Simulation summary

orthorhombic HfV₂Al₃In in #42 / r²SCAN / volume: 16.4 Å³/atom
rhombohedral ordered Hg₀.₄Zn₀.₆S₀.₄Te₀.₆ in #160, +0.5% biaxial strain parallel to (101̄0) / r²SCAN / strain along the (101̄0) plane normal: -0.511 %
NiAs-type NbS in P63/mmc, +3% biaxial strain in the (10-10) plane / GGA-PBEsol / DOS within ~0.2 eV of E_F: 0.678 states/eV per atom / average Fermi velocity: 5.119 10⁵ m/s / strain energy: 25.21 meV/atom / direction-averaged in-plane stress σ_ip (positive for tension): 9.027 GPa
trigonal ordered ZnSe₀.₅Te₀.₅ in #156 / LDA / volume: 24.6 Å³/atom